tetragonal (P42/nmc) HfO2 with Al on 12.5% of the cation sites and compensating vacancies on 3.12% of the O sites, clamped to the polar phase's (111) plane at +2% biaxial strain, in its own lowest orientation, one quasi-random Hf28Al4O62 cell; PBEsol (remark: the same calculation in r2SCAN+rVV10 missed its lab check; the tetragonal cell is distorted, and is tetragonal only on average); average clamped static dielectric constant 27.9; clamped out-of-plane static dielectric constant, with the fourfold axis tilted about 55° from the normal 26.1; smallest eigenvalue of the static εr tensor at zero strain change 18.9; intermediate principal static dielectric constant (strain-clamped) 28.7; largest eigenvalue of the static dielectric tensor at fixed strain 36.0
F⁻-induced Si–N bond scission in Si(OH)3-NH2 (a cluster representing silicon nitride) in water, microsolvated by 2 extra waters, 1 mol/L etchant, associative route; ωB97M-V/SMD//B3LYP-D4 (remark: this method missed its lab check); electronic energy of the reactant complex relative to the isolated reactants -64.6 kJ mol⁻¹; ΔE‡_el (separated reactants → TS1, Si-F bond formation) -33.4 kJ mol⁻¹; electronic energy of intermediate 1 (adduct) referenced to the infinitely separated reactants -56.8 kJ mol⁻¹; electronic energy of TS2 (H transfer) relative to the separated reactants -32.1 kJ mol⁻¹; Eel(INT2, adduct) − Eel(separated reactants) -49.5 kJ mol⁻¹; E_elec(TS3, H transfer) − ΣE_elec(isolated reactants) -44.6 kJ mol⁻¹
initially bare Al(111), after adsorbing 1.2 O per nm², removal of one surface atom as AlO(g), 0.83 nm² cell; RPBE//r2SCAN+rVV10 (remark: not checked against measurements; an upper bound); energy required for removal at the least strongly held site found, any ligands being taken from the surface 5.09 eV
clean Si(001)-2×1, reaction GeH3C4H9(g) → GeH2C4H9* + H* (dissociative adsorption) at the two atoms of one dimer (bare Si and bare Si), 2.36 nm² cell; r2SCAN+rVV10 (remark: not checked against measurements); precursor-state adsorption energy before reaction (negative = bound) -0.85 eV; reaction energy with the separated reactants as the zero of energy, to the product -2.70 eV